With r²SCAN, we obtain for an O atom (bonded to 1 In, 2 Ga and 1 Zn; 2.71 Å from the defect) at an O vacancy holding one H (charge -1; as H on metal; the missing O was bonded to 1 In, 1 Ga and 1 Zn; nearest metals In at 1.7 Å, Ga at 1.8 Å, Zn at 2.1 Å, Zn at 2.8 Å and Ga at 3.1 Å) in a-InGaZnO4 cooled at a rate of 3 × 10¹² K/s (remark: such values missed their lab check; a learned potential made the glass; metals trap two of the electrons, and in HSE06 such forms are almost never as stable as charge +1) a ¹⁷O quadrupolar coupling constant C_Q of -4.81 MHz and a quadrupolar asymmetry of 0.54.
Calculations on a surface Hf atom (bonded to 6 O; 1.2 Å below the surface's top heavy atom; one of 4 alike) of surface-hydroxylated m-HfO2(001) (7.6 OH_br/nm²) with r2SCAN+rVV10 yield a shortest Hf–O bond of 1.96 angstrom and a longest Hf–O bond length of 2.20 angstrom.
With scalar-relativistic Hartree-Fock, we obtain for an isolated pair of neutral F and Al atoms (lowest electronic state found, classical scattering by the repulsive part of the potential, by centre-of-mass energy) (remark: not checked against measurements) a momentum-transfer cross section at 100 eV of 2.14 Å², a momentum-transfer cross section at 300 eV of 1.11 Å², a momentum-transfer cross section at 1000 eV of 0.455 Å² and a momentum-transfer cross section at 3000 eV of 0.181 Å².
With r2SCAN + harmonic transition-state theory, we obtain for I_i diffusion in tetragonal Al2Cu (space group I4/mcm, #140) (I kicks out Al and occupies its site en route, direction of slowest transport, parallel to the (001) plane) (remark: not checked against measurements; the small cell strains the interstitial, raising its energy; the small cell strains the saddle, raising its energy; the whole cell distorts at a saddle, so it may depend much on the cell's size; one saddle of the network is mostly a move of host atoms, with an assumed prefactor; most of the impurity would be trapped at vacancies, so a measured diffusivity would be lower) a log₁₀[D(100 °C)/(m² s⁻¹)] of -26.6, a log₁₀[D(400 °C)/(m² s⁻¹)] of -17.7, a log₁₀[D(800 °C)/(m² s⁻¹)] of -13.6, a diffusion Ea (local Arrhenius slope, 400 °C) of 1.47 eV and a log10 D0 (D0 in m²/s, T = 400 °C) of -6.8.